First-principles data

BSe (Fmm2); DFT-LDA; energy per atom referenced to the R3m structure 1.95 meV atom⁻¹